Calculated properties

Task: estimate the CAM-B3LYP result for Li6AsPS2Se6 (Cm) (remark: doubtful: it includes the strain energy of another functional's geometry).
Answer: mixing energy relative to Li$_{3}$PSSe$_{3}$ and Li$_{3}$AsSSe$_{3}$ in the Cm structure 0.556 meV per atom